Task: estimate the r2SCAN with spin-orbit coupling result for In₂Te₃ (space group Cc, no. 9).
Answer: spin splitting at the valence edge in r2SCAN 17 meV, Rashba coefficient of the valence edge in r2SCAN 0.40 eV Å, share of the valence edge's spins on one axis in r2SCAN 64 %, overall share of the valence edge's spins on one axis in r2SCAN 64 % and spin splitting at the conduction edge in r2SCAN 0.000 meV

Q: What does r2SCAN with spin-orbit coupling give for orthorhombic KCaCl₃?
A: The spin splitting at the valence edge in r2SCAN is 0.000 meV, the Rashba coefficient of the valence edge in r2SCAN is 0.00 eV Å, the spin splitting at the conduction edge in r2SCAN is 0.000 meV, the Rashba coefficient of the conduction edge in r2SCAN is 0.00 eV Å and the valley splitting of the valence edge in r2SCAN is 0.000 meV.

Task: estimate the r2SCAN with spin-orbit coupling result for TlCdSbTe3 (space group Cc).
Answer: spin splitting at the valence edge in r2SCAN 39 meV, spin splitting at the conduction edge in r2SCAN 40 meV, Rashba coefficient of the conduction edge in r2SCAN 0.50 eV Å, share of the conduction edge's spins on one axis in r2SCAN 88 % and overall share of the conduction edge's spins on one axis in r2SCAN 54 %

Task: estimate the r2SCAN with spin-orbit coupling result for Hg2TeS (space group P3221).
Answer: spin splitting at the valence edge in r2SCAN 2 meV, Rashba coefficient of the valence edge in r2SCAN 0.05 eV Å, share of the valence edge's spins on one axis in r2SCAN 96 %, overall share of the valence edge's spins on one axis in r2SCAN 34 % and spin splitting at the conduction edge in r2SCAN 7 meV

Task: estimate the r2SCAN with spin-orbit coupling result for tetrarooseveltite (BiAsO₄).
Answer: spin splitting at the valence edge in r2SCAN 0.000 meV, Rashba coefficient of the valence edge in r2SCAN 0.00 eV Å, spin splitting at the conduction edge in r2SCAN 0.000 meV, Rashba coefficient of the conduction edge in r2SCAN 0.00 eV Å and valley splitting of the valence edge in r2SCAN 0.000 meV

Q: What does r2SCAN with spin-orbit coupling give for AgBiSeCl₂ (space group Cmcm, no. 63)?
A: The spin splitting at the valence edge in r2SCAN is 0.000 meV, the Rashba coefficient of the valence edge in r2SCAN is 0.00 eV Å, the spin splitting at the conduction edge in r2SCAN is 0.000 meV, the Rashba coefficient of the conduction edge in r2SCAN is 0.00 eV Å and the valley splitting of the valence edge in r2SCAN is 0.000 meV.